{"compound": "PbGe53", "space_group": "F-43m", "method": "r2SCANh", "net magnetic moment [μB per atom]": 0.00}